Calculations on Sb substituting for Sn in MgCu4Sn (space group F-43m) (1 in 4) with LDA yield a density of states N(E) averaged over approximately EF ± 0.4 eV of 0.162 states/eV per atom. With PBEsol, we obtain for neutral antisite Mn on the Rh sublattice (Mn(Rh)) (8-fold site) in Mg2 Mn1 Rh3 (space group P4/mmm, tetragonal) (24-atom cell) a density of states N(E) averaged over approximately EF ± 0.4 eV of 0.698 states/eV per atom, a spin polarisation near the Fermi level of -6.37 %, a M_tot per cell of 4.349 μ_B and a highest spin moment of any atom of 3.767 μ_B. Calculations on a neutral Ta vacancy (V(Ta)) (4-fold site) in Mo1 S3 Ta1 Te1 (space group Pm, monoclinic) (24-atom cell) with r²SCAN+rVV10 yield a density of states N(E) averaged over approximately EF ± 0.4 eV of 0.227 states/eV per atom. Calculations on Cu3 La2 Pt1 (space group Fmmm, orthorhombic) with PBEsol yield a density of states N(E) averaged over approximately EF ± 0.4 eV of 0.616 states/eV per atom. With LDA, we obtain for Ga6 Hf1 Sc1 (space group P4/mmm, tetragonal) a density of states N(E) averaged over approximately EF ± 0.4 eV of 0.324 states/eV per atom. Calculations on D019 Ti₃Sn with LDA yield a density of states N(E) averaged over approximately EF ± 0.4 eV of 1.278 states/eV per atom. Calculations on Mo12 Nb1 Ta1 (space group R3̄, rhombohedral) with HSE06 yield a density of states N(E) averaged over approximately EF ± 0.4 eV of 0.412 states/eV per atom. Calculations on B2 Ga1 Mg2 Rh5 (space group P4/mbm, tetragonal) with r2SCAN yield a density of states N(E) averaged over approximately EF ± 0.4 eV of 0.265 states/eV per atom. Calculations on a Lu substitutional on Y (Lu(Y)) (site 2 of 2) in Ge1 Te2 Y3 (space group C2/m, monoclinic) (1 in 18) with PBEsol yield a density of states N(E) averaged over approximately EF ± 0.4 eV of 0.318 states/eV per atom. Calculations on a neutral Mo vacancy (Vac(Mo)) (site 3 of 3) in Mo3 Se8 V1 (space group Pmm2, orthorhombic) (24-atom cell) with r2SCAN yield a density of states N(E) averaged over approximately EF ± 0.4 eV of 0.621 states/eV per atom. Calculations on Ge3 P2 Pd1 (space group P1, triclinic) with r²SCAN+D3(BJ)-ATM yield a density of states N(E) averaged over approximately EF ± 0.4 eV of 0.134 states/eV per atom. Calculations on a neutral Nb vacancy (V(Nb)) (next to 4 As and 2 P) in As3 Nb5 P5 Ta3 (space group Cm, monoclinic) (32-atom cell) with PBEsol yield a density of states N(E) averaged over approximately EF ± 0.4 eV of 0.439 states/eV per atom.